{"compound": "hafnium molybdenum antimonide HfMoSb₄", "space_group": "#8", "method": "r2SCAN with spin-orbit coupling", "average spin splitting at the Fermi level (r2SCAN) [meV]": 67}